Calculated properties

1. scandium monosilicide (ScSi) [Cmcm], (021)-oriented surface, outer planes as cut: Sc/Si/Si/Sc at depths of 0.0/1.1/1.6/2.8 Å, axes: 4.0 × 9.9 × 3.7 Å: optB88-vdW//rev-vdW-DF2 (remark: not checked against measurements) work function 2.74 eV
2. Al3 Ni2 [P-3m1], (11-21)-oriented surface, outer planes as cut: Ni/Al/Al/Ni at depths of 0.0/0.4/0.9/1.3 Å, axes: 4.0 × 4.0 × 4.9 Å: rev-vdW-DF2 (remark: not checked against measurements) work function 4.39 eV
3. Ni2Si [Pnma], (110) surface, outer planes as cut: Ni/Ni/Ni/Ni at depths of 0.0/0.4/0.6/1.0 Å, axes: 5.0 × 3.7 × 7.0 Å: r2SCAN+rVV10//rev-vdW-DF2 (remark: not checked against measurements) work function 4.64 eV [expt.: Ni2Si (Pnma): work function = 4.94 eV]
4. W(211) single-crystal surface: GGA-PBEsol work function 4.35 eV
5. cobalt disilicide (CoSi2), (553)-oriented surface, unreconstructed fluorite lattice, miscut from (111), terraces capped by a whole Si-Co-Si triple layer, second most favourable edge in PBEsol with chemical potentials halfway between their limits, 4-coordinate Si as the most undercoordinated atom, 1 additional Si atom per repeat compared with the bulk and terraces: RPBE on rescaled PBEsol geometries (remark: not checked against measurements) work function 4.99 eV
6. ruthenium aluminide (RuAl) [Pm-3m], crystal surface cut parallel to the (3 -1 1) plane, unreconstructed, vicinal to Al-ended (100), lowest-energy edge termination in PBEsol at midway chemical potentials, whose least coordinated atom is Al with 6 neighbours, stoichiometric: LDA on rescaled PBEsol geometries (remark: not checked against measurements) work function 4.21 eV
7. titanium mononitride (TiN) [Fm-3m], (553)-oriented surface, N-terminated (111) vicinal, no reconstruction, lowest-energy step termination at mid-range μ in PBEsol, lowest CN = 3 (N), N step excess of −0.67 atoms per period over bulk and terrace contributions: GGA-PBEsol (remark: not checked against measurements) work function 5.32 eV [expt.: TiN (Fm-3m): work function = 3.75 eV]
8. Rh(111) with 25% of its top-layer atoms replaced by Mg: RPBE (remark: the added element's arrangement is assumed) work function 4.49 eV
9. Ru(0001), with a full layer of H in fcc hollows: rev-vdW-DF2 work function 5.17 eV
10. vanadium disilicide (VSi2) [P6222], (11-21)-oriented surface, outer planes as cut: VSi2/VSi2/VSi/Si at depths of 0.0/0.4/0.7/0.8 Å: RPBE//rev-vdW-DF2 (remark: not checked against measurements) work function 4.30 eV [expt.: VSi2 (P6222): work function = 3.2 eV (298 K)]
11. Al1 Pd1 [P213], (210)-oriented surface, outer planes as cut: Al/Pd/AlPd/AlPd at depths of 0.0/0.1/0.3/1.8 Å: rev-vdW-DF2 (remark: not checked against measurements) work function 4.43 eV
12. Cu(100) with Pt in a quarter of its top layer: r2SCAN+rVV10 (remark: the added element's arrangement is assumed) work function 4.97 eV